Simulation summary

| Formula | Case | Functional | Remark | Cu 2p3/2 binding energy (referenced to the Fermi level, calibrated to one measured line) [eV] | ΔBE(Cu 2p3/2) vs. the substrate peak [eV] | Initial-state component of the Cu 2p3/2 binding energy shift with respect to the substrate line [eV] | Final-state contribution to the Cu 2p3/2 core-level shift relative to the substrate peak [eV] |
|---|---|---|---|---|---|---|---|
| Cu(100) (clean surface) | surface Cu atom (bonded to 8 Cu, and to 2 O of the adsorbate; 0.1 Å above the adsorbate-free surface's top heavy atom; one of 2 alike) beside reacted O3 (split into O (on Cu) and O2 (on Cu)), areal coverage of 0.99 per square nanometer | r2SCAN ΔSCF on r2SCAN+rVV10 geometries | other products may be lower | 932.02 | -0.79 | -0.61 | -0.18 |